DFT results

[r2SCAN meta-GGA] Fe2SrGe2 [C2/m], neutral Fe monovacancy (VFe): vacancy-induced change in total magnetic moment = 2.55 μ_B
[r2SCAN+U] AlSc3Mn2O8 [P213], neutral O monovacancy (VO): vacancy-induced change in total magnetic moment = 0.00 μ_B
[HSE06 hybrid DFT] defect pyrochlore TaCsTeO6 [Imma], neutral O monovacancy (VO): vacancy-induced change in total magnetic moment = 0.00 μ_B
[r2SCAN meta-GGA] Sc9Co4Ga2Ge [P4/mmm], neutral Sc vacancy: vacancy-induced change in total magnetic moment = -2.99 μ_B
[r2SCAN meta-GGA] Ge4Si4B9As8N9 [P3m1], neutral N monovacancy (VN): vacancy-induced change in total magnetic moment = 0.00 μ_B
[r2SCAN+rVV10] Mg2CoN2 [Cmme], neutral Mg vacancy: vacancy-induced change in total magnetic moment = 1.5 μ_B
[r2SCAN meta-GGA] Cr3FeN4 [P4/mmm], neutral N monovacancy (VN): vacancy-induced change in total magnetic moment = 1 μ_B
[r2SCAN+rVV10] Bi4Sn2Pt3Rh3 [C2/m], neutral Pt monovacancy (VPt): vacancy-induced change in total magnetic moment = 0.00 μ_B
[r2SCAN meta-GGA] ordered PbHf0.8Zr0.2O3 [R-3], neutral O monovacancy (VO): vacancy-induced change in total magnetic moment = 0.00 μ_B
[r2SCAN+rVV10] Be3GeTe5 [P1], neutral Ge vacancy: vacancy-induced change in total magnetic moment = 0.00 μ_B
[r2SCAN meta-GGA] AlCdAsTe [Pmn21], neutral Cd monovacancy (VCd): vacancy-induced change in total magnetic moment = 1 μ_B
[r2SCAN+rVV10] Pb3BaS4 [Pm-3m], neutral Pb monovacancy (VPb): vacancy-induced change in total magnetic moment = 0.00 μ_B